Task: estimate the HSE06 + SOC result for Cu2ZrTeSeS (space group C2/m, #12).
Answer: 300 K thermoelectric power (TEP) without doping 551 μV/K

Task: estimate the r²SCAN + SOC result for KTiPSe5 (space group C2/m, #12) (remark: The undoped crystal's own electrons and holes change the coefficient by 10 μV/K or more up to 10¹⁹ per cm³ at 900 K, and the second set's often at heavier doping and lower temperature too. Those values hang on the gap, and on giving electrons and holes the same relaxation time. r2SCAN usually makes a gap too narrow. HSE06 gives these bands a gap of 1.63 eV).
Answer: 900 K thermoelectric power (TEP) without doping -42 μV/K

Q: What does r²SCAN + SOC give for anti-K2NiF4-type Ca4Bi2O (remark: The undoped crystal's own electrons and holes change the coefficient by 10 μV/K or more up to 10¹⁸ per cm³ at 900 K, and the second set's often at heavier doping and lower temperature too. Those values hang on the gap, and on giving electrons and holes the same relaxation time. r2SCAN usually makes a gap too narrow. HSE06 gives these bands a gap of 0.87 eV)?
A: The 600 K thermoelectric power (TEP) without doping is -1 μV/K and the 900 K thermoelectric power (TEP) without doping is 10 μV/K.

Task: estimate the r²SCAN + SOC result for Re2SbO6 (space group C2/c, #15) (remark: The undoped crystal's own electrons and holes change the coefficient by 10 μV/K or more up to 10²¹ per cm³ at 300 K, up to 10²¹ at 600 K and up to 10²¹ at 900 K, and the second set's often at heavier doping and lower temperature too. Those values, of which some even have their sign reversed, hang on the overlap, and on giving electrons and holes the same relaxation time. r2SCAN can close a real gap. HSE06 gives these bands no gap).
Answer: zero-doping Seebeck coefficient at room temperature in the third most conductive principal direction -1 μV/K, zero-doping Seebeck coefficient at 600 K in the third most conductive principal direction 3 μV/K and zero-doping Seebeck coefficient at 900 K in the third most conductive principal direction 7 μV/K

Task: estimate the HSE06 + SOC result for Y4C7 (space group P21/c).
Answer: zero-doping Seebeck coefficient at 900 K in the third most conductive principal direction 38 μV/K

Q: What does r²SCAN + SOC give for CuMg14AlO16 (space group Pmmm, #47) (remark: The undoped crystal's own electrons and holes change the coefficient by 10 μV/K or more up to 10¹⁸ per cm³ at 900 K, and the second set's often at heavier doping and lower temperature too. Those values hang on the gap, and on giving electrons and holes the same relaxation time. r2SCAN usually makes a gap too narrow. HSE06 gives these bands a gap of 2.64 eV)?
A: The 600 K thermoelectric power (TEP) without doping is -863 μV/K.

Q: What does r²SCAN + SOC give for Cu2ZrSeS2 (space group C2/m) (remark: The undoped crystal's own electrons and holes change the coefficient by 10 μV/K or more up to 10¹⁸ per cm³ at 600 K and up to 10¹⁹ at 900 K, and the second set's often at heavier doping and lower temperature too. Those values hang on the gap, and on giving electrons and holes the same relaxation time. r2SCAN usually makes a gap too narrow. HSE06 gives these bands a gap of 1.23 eV)?
A: The zero-doping Seebeck coefficient at room temperature in the third most conductive principal direction is 405 μV/K.

Task: estimate the r²SCAN + SOC result for Sr2Cu2ZnO2S2 (space group I4/mmm, #139).
Answer: 600 K thermoelectric power (TEP) without doping -521 μV/K

Task: estimate the r²SCAN + SOC result for CuNiSbS3 (space group P212121) (remark: The undoped crystal's own electrons and holes change the coefficient by 10 μV/K or more up to 10¹⁹ per cm³ at 600 K and up to 10²⁰ at 900 K, and the second set's often at heavier doping and lower temperature too. Those values hang on the gap, and on giving electrons and holes the same relaxation time. r2SCAN usually makes a gap too narrow).
Answer: 600 K thermoelectric power (TEP) without doping 15 μV/K and 900 K thermoelectric power (TEP) without doping 27 μV/K

Task: estimate the r²SCAN + SOC result for Ca2CuZn2P3 (space group P63/mmc) (remark: The undoped crystal's own electrons and holes change the coefficient by 10 μV/K or more up to 10¹⁹ per cm³ at 600 K and up to 10¹⁹ at 900 K, and the second set's often at heavier doping and lower temperature too. Those values hang on the gap, and on giving electrons and holes the same relaxation time. r2SCAN usually makes a gap too narrow. HSE06 gives these bands a gap of 0.88 eV).
Answer: undoped thermopower at room temperature with ∇T along c -737 μV/K and undoped thermopower at 600 K with ∇T along c -505 μV/K

Task: estimate the r²SCAN + SOC result for Ba2PdF6 (space group Cmce, #64) (remark: The holes are so heavy that they may hop rather than move in bands, which the calculation assumes).
Answer: 900 K thermoelectric power (TEP) without doping -64 μV/K

Task: estimate the r²SCAN + SOC result for IrSe2 (space group Pnma, #62) (remark: The undoped crystal's own electrons and holes change the coefficient by 10 μV/K or more up to 10²¹ per cm³ at 300 K, up to 10²¹ at 600 K and up to 10²¹ at 900 K, and the second set's often at heavier doping and lower temperature too. Those values hang on the overlap, and on giving electrons and holes the same relaxation time. r2SCAN can close a real gap).
Answer: intrinsic Seebeck coefficient along the b axis at room temperature 9 μV/K and intrinsic Seebeck coefficient along the b axis at 600 K 0 μV/K

Q: What does r²SCAN + SOC give for Bi3W2SbO12 (space group P1, #1)?
A: The undoped Seebeck coefficient along the best-conducting direction at 900 K is -1098 μV/K, the intrinsic Seebeck coefficient along the second most conductive axis at 900 K is -662 μV/K and the zero-doping Seebeck coefficient at 900 K in the third most conductive principal direction is 177 μV/K.

Q: What does HSE06 + SOC give for HfGeTe (space group P4/nmm, #129)?
A: The 300 K thermoelectric power (TEP) without doping is 2 μV/K, the 600 K thermoelectric power (TEP) without doping is 2 μV/K and the 900 K thermoelectric power (TEP) without doping is 4 μV/K.

Task: estimate the HSE06 + SOC result for SbTe (space group P-3m1, #164).
Answer: Sa (undoped, 900 K) 8 μV/K, undoped thermopower at room temperature with ∇T along c 155 μV/K and undoped thermopower at 600 K with ∇T along c 131 μV/K

Task: estimate the HSE06 + SOC result for LaTe2 (space group Pma2).
Answer: intrinsic Seebeck coefficient along the b axis at 600 K 63 μV/K and intrinsic Seebeck coefficient along the b axis at 900 K 45 μV/K